{"formula": "MgNiSn2O6", "sg": "R3", "xc": "r2SCAN", "remark": "doubtful", "m_h* (harmonic average over directions) [m_0]": 2.211}
{"formula": "C10H8N2S2", "sg": "P2_1/c", "case": "pressurized to 6 GPa", "xc": "r2SCAN+D3(BJ)", "m_h* (harmonic average over directions) [m_0]": 1.044}
{"formula": "Cd4GeSiO8", "sg": "P2/m", "case": "+1.6% biaxial strain parallel to (010)", "xc": "GLLB-SC", "m_h* (harmonic average over directions) [m_0]": 1.909}
{"formula": "C26H8Br2F14N2O4", "sg": "P-1", "case": "pressurized to 2 GPa", "xc": "r2SCAN+rVV10", "remark": "doubtful", "m_h* (harmonic average over directions) [m_0]": 4.832}